First-principles data

Within r²SCAN, orthorhombic PdSn is found to have a bulk modulus K of 108 GPa.